Relaxed structures from a DFT study of the gas-phase abstraction Ru(C2H5)Cp(CO)2 + F → Ru(CH3CH)Cp(CO)2 + HF

They can include metastable forms and fragments. Learned potentials proposed many of the starting structures.

The products' complex (9 C, 1 F, 10 H, 2 O and 1 Ru atoms, doublet), relaxed in ωB97X-D3(BJ):
23
pbc="F F F"
Ru -0.548 0.311 -0.037
C 1.501 0.451 0.098
H 1.925 0.062 1.039
H 1.719 -1.098 -0.843
C 2.377 1.468 -0.572
H 2.081 1.669 -1.615
H 2.342 2.44 -0.038
H 3.435 1.155 -0.577
C -1.107 -0.782 1.836
H -0.805 -0.476 2.837
C -2.321 -0.4 1.16
H -3.083 0.275 1.549
C -2.352 -1.053 -0.096
H -3.141 -0.971 -0.843
C -1.156 -1.849 -0.212
H -0.869 -2.477 -1.054
C -0.416 -1.696 0.99
H 0.547 -2.162 1.194
C -0.451 0.76 -1.856
O -0.421 1.005 -2.973
C -0.565 2.109 0.475
O -0.576 3.203 0.813
F 1.883 -1.944 -1.276

The reactants' complex (9 C, 1 F, 10 H, 2 O and 1 Ru atoms, doublet), relaxed in ωB97X-D3(BJ):
23
pbc="F F F"
Ru -0.515 0.502 -0.019
C 1.108 1.116 -1.215
H 0.791 1.583 -2.162
H 1.526 1.902 -0.57
C 2.128 0.016 -1.489
H 2.984 0.416 -2.06
H 2.53 -0.409 -0.558
H 1.706 -0.813 -2.082
C -0.33 -1.764 0.509
H -0.039 -2.459 -0.279
C -1.677 -1.349 0.822
H -2.584 -1.685 0.319
C -1.611 -0.493 1.952
H -2.459 -0.011 2.437
C -0.26 -0.428 2.383
H 0.123 0.194 3.189
C 0.536 -1.14 1.435
H 1.62 -1.237 1.464
C -1.496 2.059 -0.401
O -2.086 3.011 -0.607
C -1.027 -0.225 -1.669
O -1.292 -0.615 -2.71
F 0.324 1.827 1.31
